r²SCAN gives the Ta-Nb-Ir compound Ta2NbIr3 [Imma, no. 74] a wavelength at the reflectance minimum of 550 nm and a minimum reflectance of the dip of 51 %.